Computed values

[r2SCAN] orthorhombic VNa3O4 (Pmn2_1, No. 31), element: Na: average binding energy of sodium to the host lattice = 4.93 eV, mean deinsertion voltage from the starting composition to the Na-free host = 4.93 V, ΔV/V0 on Na insertion (V0 = volume of the Na-free host) = 70.1 %, decomposition energy after full sodium extraction (negative if stable) = 951 meV/atom